First-principles data

r2SCAN predicts that ordered Hg0.25Zn0.75S (P-43m, cubic) has a modulus of rigidity (G) of 27.9 GPa, a Young's modulus (Y) of 74.2 GPa, a Poisson's ratio σ of 0.33, a calculated density of 5.18 g/cm^3, a B of 73.0 GPa and an A^U of 0.84.
r2SCAN gives Ba5Pt2Ge (I4/mcm, tetragonal) a modulus of rigidity (G) of 11.7 GPa, a Young's modulus (Y) of 31.0 GPa, a Poisson's ratio σ of 0.33, a calculated density of 6.81 g/cm^3, a B of 29.8 GPa and an A^U of 0.16.